Simulation summary

[optB88-vdW//rev-vdW-DF2] the reaction CH2CH* + O* → CH2C* + OH* on Ru(10-11) (remark: the same calculation in rev-vdW-DF2 missed its lab check): activation energy relative to the separately adsorbed reactants = 1.13 eV
[optB88-vdW//rev-vdW-DF2] MoOF4* + SiH3* → MoOF3* + SiH3F* on Mo(110) (remark: the same calculation in rev-vdW-DF2 missed its lab check): activation energy relative to the separately adsorbed reactants = 0.46 eV
[RPBE//rev-vdW-DF2] step from cyclo[CH(O)CHCHCHCH]* and O* (initial state) to cyclo[CCH(O)CHCHCH]* and OH* (final state) on the Rh(211) facet: activation energy relative to the separately adsorbed reactants = 1.99 eV